Computed values

At the GFN1-xTB (tight binding) level, Se1 Zr2 [Cmcm, No. 63] shows a density of states within about 0.4 eV of the Fermi level of 2.950 states/eV per atom. According to r²SCAN, a neutral vacancy on the Ga sublattice (V_{Ga}) (3-fold site) in Au3 Ga6 Sr2 [P31m, No. 157] (33 atoms per supercell) has a density of states within about 0.4 eV of the Fermi level of 0.379 states/eV per atom. At the r²SCAN+rVV10+SOC level, Al-site In (In_{Al}) in Al1 Rh5 [Cmmm, No. 65] (site fraction 1/6) shows a density of states within about 0.4 eV of the Fermi level of 1.092 states/eV per atom. At the GGA-PBEsol level, As1 La2 Se1 [C2/c, No. 15] shows a density of states within about 0.4 eV of the Fermi level of 0.422 states/eV per atom. At the HSE level, Ta-site Ti (Ti_{Ta}) (8-fold site) in Mo1 Ta1 [I4/mmm, No. 139] (site fraction 1/16) shows a density of states within about 0.4 eV of the Fermi level of 0.568 states/eV per atom. At the HSE level, neutral antisite Ca on the Mg sublattice (Ca_{Mg}) in Ca1 Mg1 Sn6 [P4/mmm, No. 123] (32 atoms per supercell) shows a density of states within about 0.4 eV of the Fermi level of 0.380 states/eV per atom. At the GGA-PBEsol level, Zn substituting for Co in inverse Heusler Mn2CoGe [F-43m] (12.5% Zn) (remark: doubtful) shows a density of states within about 0.4 eV of the Fermi level of 0.791 states/eV per atom, a spin polarisation near the Fermi level of 59.61 %, a net spin moment of the cell of 23 μB and a largest spin moment on one atom of 2.641 μB. At the HSE level, Al-site Rh (Rh_{Al}) (6-fold site) in Al3 Cu2 [P-3m1, No. 164] (site fraction 1/18) shows a density of states within about 0.4 eV of the Fermi level of 0.214 states/eV per atom. At the LDA level, Ni-site Cu (Cu_{Ni}) (site 1 of 4) in Co2 Ni9 Pt1 [P4/mmm, No. 123] (11.1% Cu doping) shows a density of states within about 0.4 eV of the Fermi level of 1.412 states/eV per atom, a spin polarisation near the Fermi level of -57.67 %, a net spin moment of the cell of 8.352 μB and a largest spin moment on one atom of 1.683 μB. According to HSE, Co substituting for Ni in Nb6NiAu [Pm-3] (1 in 4) has a density of states within about 0.4 eV of the Fermi level of 0.908 states/eV per atom. At the vdW-DF3-opt2 level, Cd substituting for Ni in Ni3Sn [P63/mmc] (1 in 18) shows a density of states within about 0.4 eV of the Fermi level of 0.741 states/eV per atom. According to HISS, a neutral Al-on-Ni antisite (site 1 of 2) in Ni2AgCuAl6 [P3m1] (40-atom cell) has a density of states within about 0.4 eV of the Fermi level of 0.190 states/eV per atom.